formula & space group & system & method & E_rel (reference: Pmm2 ordering, 57% unlike pairs) [meV per atom] \\
\hline
Mg3ZnSeS2Te & Pmm2 & Pmm2 order with 29% unlike pairs & HSE06 & -3.562 \\